Calculated properties

- TiCo6Sn6 [P6/mmm]: DFT-r2SCAN bulk modulus B0 131 GPa
- MgAg12Zn6 [R-3]: DFT-r2SCAN 4d orbital population per Ag atom (occupied states) 9.9, occupied Ag 4d band centre relative to EF -5.17 eV, 3d orbital population per Zn atom (occupied states) 10, occupied Zn 3d band centre relative to EF -7.72 eV
- Ba4O12Pd3Tb [C2/m]: DFT-r2SCAN nearest-neighbour Pd–O distance 1.95 Å, nearest-neighbour Tb–O distance 2.20 Å, nearest-neighbour Ba–O distance 2.79 Å
- CFe2Sn2Y2 [C2/m]: DFT-r2SCAN bulk modulus B0 90 GPa